With r2SCAN, we obtain for Pt3Cu5 (Cmmm) a DOS near E$_F$ (about ±0.2 eV) of 0.527 states/eV per atom.

Calculations on FeMo$_4$Nb$_5$ (P4/mmm, no. 123) with AM05 yield a DOS near E$_F$ (about ±0.2 eV) of 0.678 states/eV per atom, a near-E$_F$ spin polarization of 7.80 % and a largest local magnetic moment (spin contribution) of 1.069 μB.

Calculations on W4C3 (R-3m) (on the lattice of V4C3) with HSE06 yield a DOS near E$_F$ (about ±0.2 eV) of 0.317 states/eV per atom.

With optB88-vdW, we obtain for TaHfSeTe$_3$ (Pm, no. 6) ((001) in-plane biaxial strain of -1%) a DOS near E$_F$ (about ±0.2 eV) of 0.461 states/eV per atom.

Calculations on B2 IrHf (Pm$\bar{3}$m, no. 221) with HSE06 yield a DOS near E$_F$ (about ±0.2 eV) of 0.532 states/eV per atom and a mean carrier speed at the Fermi energy of 9.181 10⁵ m/s.

Calculations on HfScP$_2$ (P4/mmm, no. 123) with PBEsol yield a DOS near E$_F$ (about ±0.2 eV) of 0.315 states/eV per atom and a mean carrier speed at the Fermi energy of 7.632 10⁵ m/s.

With PBEsol, we obtain for PdPtGe$_2$ (Pmn2$_1$, no. 31) ((001)-plane biaxial strain: +1.5%, cell clamped out of plane) a DOS near E$_F$ (about ±0.2 eV) of 0.266 states/eV per atom, a ΔE vs. the undeformed cell of 7.480 meV/atom and an average in-plane stress (tensile positive) of 4.804 GPa.

Calculations on GaFe$_2$C (P6$_3$/mmc, no. 194) with r2SCAN+SOC (remark: not the ground state) yield a DOS near E$_F$ (about ±0.2 eV) of 0.636 states/eV per atom, a largest local magnetic moment (spin contribution) of 1.626 μB and a maximum absolute local orbital moment of 0.009 μB.

With r2SCAN, we obtain for Ga$_2$Ni$_4$FeMn (P4/mmm, no. 123) a DOS near E$_F$ (about ±0.2 eV) of 0.399 states/eV per atom, a near-E$_F$ spin polarization of -11.03 %, a largest local magnetic moment (spin contribution) of 3.750 μB and an orbital magnetic moment μ$_L$ of the most magnetic species of 0.017 μB.

Calculations on HfWSi$_3$C$_5$ (P3m1, no. 156) with GAM yield a DOS near E$_F$ (about ±0.2 eV) of 0.327 states/eV per atom.

With HSEsol, we obtain for Ga$_3$Co$_2$Mn (P4/mmm, no. 123) (remark: doubtful: the run may have ended in a false, metastable or unconverged electronic or spin state) a DOS near E$_F$ (about ±0.2 eV) of 0.246 states/eV per atom, a near-E$_F$ spin polarization of -21.09 % and a largest local magnetic moment (spin contribution) of 3.587 μB.

With HSE06+D3(BJ), we obtain for Mo$_2$TiSe$_6$ (P3m1, no. 156) a DOS near E$_F$ (about ±0.2 eV) of 0.078 states/eV per atom.

Calculations on Cu$_4$RhTa (F$\bar{4}$3m, no. 216) with optB86b-vdW yield a DOS near E$_F$ (about ±0.2 eV) of 0.313 states/eV per atom.

Calculations on RuSr$_3$O$_6$ (C2/m, no. 12) with PBEsol yield a DOS near E$_F$ (about ±0.2 eV) of 0.490 states/eV per atom, a near-E$_F$ spin polarization of 93.39 % and a largest local magnetic moment (spin contribution) of 1.273 μB.

Calculations on Hg$_4$Au$_3$ (I4/mmm, no. 139) with MS-PBEl yield a DOS near E$_F$ (about ±0.2 eV) of 0.364 states/eV per atom.

With r2SCAN+rVV10, we obtain for ZrHfSnTe6 (P3m1, no. 156) a DOS near E$_F$ (about ±0.2 eV) of 0.217 states/eV per atom, a modulus of rigidity (Hill average) of 16.03 GPa, a VRH-averaged elastic modulus E of 40.11 GPa, a C$_{11}$ of 77.72 GPa, a C$_{12}$ of 21.67 GPa and a C$_{13}$ of 10.93 GPa.

Calculations on Al$_3$Mo$_2$ (I4/mmm, no. 139) with PBEsol (remark: doubtful) yield a DOS near E$_F$ (about ±0.2 eV) of 0.525 states/eV per atom.

Calculations on rock-salt CdSe (+5.4% shear, axes [110] and [001]) with MS-B86bl (remark: doubtful: the average over energy may be far from the value at the Fermi level itself, and can even change the other way) yield a DOS near E$_F$ (about ±0.2 eV) of 0.224 states/eV per atom.

Calculations on Sc$_6$Te$_2$S (C2/m, no. 12) with PBEsol yield a DOS near E$_F$ (about ±0.2 eV) of 0.796 states/eV per atom.

With PBEsol, we obtain for PtCePO (P4/nmm, no. 129) (pressure: 16 GPa) a DOS near E$_F$ (about ±0.2 eV) of 0.825 states/eV per atom.

Calculations on W$_5$AlTa$_4$ (P4/mmm, no. 123) with PBEsol yield a DOS near E$_F$ (about ±0.2 eV) of 0.725 states/eV per atom, a modulus of rigidity (Hill average) of 90.26 GPa, a VRH-averaged elastic modulus E of 241.9 GPa, a C$_{11}$ of 372.5 GPa, a C$_{12}$ of 195.4 GPa and a C$_{13}$ of 180.7 GPa.

With OFR2, we obtain for ordered PbMg$_{0.5}$Zn$_{0.5}$Te$_2$ (Pmmm, no. 47) a DOS near E$_F$ (about ±0.2 eV) of 0.217 states/eV per atom.

Calculations on In$_5$CN$_4$ (I4/m, no. 87) ((110) in-plane biaxial strain of +1.5%) with GAM yield a DOS near E$_F$ (about ±0.2 eV) of 0.519 states/eV per atom.

With r2SCAN, we obtain for Fe$_2$Ca$_2$N$_3$ (C2/m, no. 12) (uniaxial [010] strain of -2.4%) a DOS near E$_F$ (about ±0.2 eV) of 0.641 states/eV per atom, a ΔE vs. the undeformed cell of 3.156 meV/atom and a stress along the uniaxial loading direction (positive for tension) of -3.392 GPa.

Calculations on SnPt$_2$U (P6$_3$/mmc, no. 194) ((0001) in-plane biaxial strain of +2.4%) with BEEF-vdW yield a DOS near E$_F$ (about ±0.2 eV) of 1.247 states/eV per atom, a near-E$_F$ spin polarization of 36.85 % and a largest local magnetic moment (spin contribution) of 2.166 μB.

Calculations on TaZrRuN$_2$ (R3m, no. 160) with r2SCAN yield a DOS near E$_F$ (about ±0.2 eV) of 0.560 states/eV per atom.

Calculations on GaMn$_2$Ta (P4/mmm, no. 123) with rMS-RPBEl yield a DOS near E$_F$ (about ±0.2 eV) of 0.506 states/eV per atom, a mean carrier speed at the Fermi energy of 2.829 10⁵ m/s, a near-E$_F$ spin polarization of -55.23 % and a largest local magnetic moment (spin contribution) of 1.405 μB.

Calculations on BiVCl6 (R-3) with PBEsol+SOC yield a DOS near E$_F$ (about ±0.2 eV) of 0.713 states/eV per atom, a largest local magnetic moment (spin contribution) of 1.816 μB and a maximum absolute local orbital moment of 0.074 μB.

With HSE06, we obtain for PtPdLa$_2$Ge$_2$N$_2$ (P$\bar{4}$m2, no. 115) a DOS near E$_F$ (about ±0.2 eV) of 0.296 states/eV per atom.

With r2SCAN, we obtain for Ni$_7$Hf (P$\bar{6}$m2, no. 187) a DOS near E$_F$ (about ±0.2 eV) of 1.320 states/eV per atom, a near-E$_F$ spin polarization of -72.02 % and a largest local magnetic moment (spin contribution) of 0.661 μB.

Calculations on Ga$_3$Nb$_4$ (P6/mmm, no. 191) (uniaxial [1$\bar{1}$00] strain of +1%, laterally clamped) with PBEsol yield a DOS near E$_F$ (about ±0.2 eV) of 0.848 states/eV per atom, a ΔE vs. the undeformed cell of 1.043 meV/atom and a stress along the uniaxial loading direction (positive for tension) of 2.616 GPa.

Calculations on Mo$_4$WSc (C2/m, no. 12) with r2SCAN yield a DOS near E$_F$ (about ±0.2 eV) of 0.633 states/eV per atom.